[HISS] interstitial hydrogen close to the interface of a HfO₂/SiO₂ bilayer on (001)-oriented Si₀.₇₅Ge₀.₂₅ biaxially strained to the Si lattice constant, 0.6 Å into the Si0.75Ge0.25 from interface 1, the upper (001) face of Si0.75Ge0.25 against SiO2, bonded to 2 Si at charge +1, bonded to 1 Si at charge -1 (remark: one site in one model; shallow levels aren't counted; its rebonding leaves an atom further out short of a bond): stable charge with the Fermi level at the VBM of Si0.75Ge0.25 = 1 e, stable charge with the Fermi level at the CBM of Si0.75Ge0.25 = -1 e